CsYMnBr6 [P312, No. 149]
functional: MACE-MPA-0 (machine-learned potential)
lowest optical phonon at the zone centre (negative if imaginary): 33.59 cm⁻¹

CsNa2H3 [Immm, No. 71]
functional: PBEsol
lowest optical phonon at the zone centre (negative if imaginary): 78.43 cm⁻¹

La4Sn2O [I4/mmm, No. 139]
functional: PBEsol
lowest optical phonon at the zone centre (negative if imaginary): 54.58 cm⁻¹

Ba3Sc2Bi4 [C2/m]
functional: PET-OMat-S (machine-learned potential)
lowest optical phonon at the zone centre (negative if imaginary): 35.83 cm⁻¹

VNbO4 [P2/c, No. 13]
functional: MACE-MPA-0 (machine-learned potential)
lowest optical phonon at the zone centre (negative if imaginary): 111.4 cm⁻¹

Au6Ag5Sn [C2/m, No. 12]
functional: PBEsol
lowest optical phonon at the zone centre (negative if imaginary): 36.37 cm⁻¹

Zr2TiAu [P4/mmm]
functional: PET-OMAD-S (machine-learned potential)
lowest optical phonon at the zone centre (negative if imaginary): 86.62 cm⁻¹

CrFe2Rh [I4/mmm, No. 139]
functional: PET-OMat-S (machine-learned potential)
lowest optical phonon at the zone centre (negative if imaginary): 162.2 cm⁻¹

Hf2TiC2 [C2/m, No. 12]
functional: PBEsol
lowest optical phonon at the zone centre (negative if imaginary): 131.7 cm⁻¹

FeCo4Ni3 [R3m, No. 160]
functional: MACE-MPA-0 (machine-learned potential)
lowest optical phonon at the zone centre (negative if imaginary): 53.88 cm⁻¹

MgLa2PtO6 [P21/c, No. 14]
functional: MACE-MPA-0 (machine-learned potential)
lowest optical phonon at the zone centre (negative if imaginary): 74.25 cm⁻¹

RhCu2Al3 [P4/mmm, No. 123]
functional: MACE-MPA-0 (machine-learned potential)
lowest optical phonon at the zone centre (negative if imaginary): 100.4 cm⁻¹

LaFeSn3 [I4mm, No. 107]
functional: PBEsol
lowest optical phonon at the zone centre (negative if imaginary): 77.69 cm⁻¹

Co3Pt3Ni2 [Immm]
functional: PBEsol
lowest optical phonon at the zone centre (negative if imaginary): 99.12 cm⁻¹

Pd3Au2In2Sn [R3m, No. 160]
functional: PET-OMAD-S (machine-learned potential)
lowest optical phonon at the zone centre (negative if imaginary): 36.95 cm⁻¹

HfRhAs [Pnma, No. 62]
functional: PET-OMAD-S (machine-learned potential)
lowest optical phonon at the zone centre (negative if imaginary): 85.06 cm⁻¹

Sc5Ru4Au [P4/mmm]
functional: PET-MAD-S 1.6 (machine-learned potential)
lowest optical phonon at the zone centre (negative if imaginary): 45.31 cm⁻¹

ZrVSb [I4/mmm, No. 139]
functional: PBEsol
lowest optical phonon at the zone centre (negative if imaginary): 94.05 cm⁻¹

Nb5Al [Cmmm, No. 65]
functional: PBEsol
lowest optical phonon at the zone centre (negative if imaginary): 105.4 cm⁻¹

Rb3Na2AuSb2 [R-3m, No. 166]
functional: PBEsol
lowest optical phonon at the zone centre (negative if imaginary): 42.49 cm⁻¹

AuAsO4 [I-4]
functional: MACE-MPA-0 (machine-learned potential)
lowest optical phonon at the zone centre (negative if imaginary): 152.4 cm⁻¹

Au6CuAl2 [Fmmm, No. 69]
functional: EAM (force field)
remark: doubtful: it relaxed to a cell whose proportions differ from the given one's by over 8%
lowest optical phonon at the zone centre (negative if imaginary): 65.05 cm⁻¹

VIr2 [I41/amd]
functional: PET-OMat-S (machine-learned potential)
lowest optical phonon at the zone centre (negative if imaginary): 50.08 cm⁻¹

MgZr3 [R-3m]
functional: PET-MAD-S 1.6 (machine-learned potential)
lowest optical phonon at the zone centre (negative if imaginary): 44.11 cm⁻¹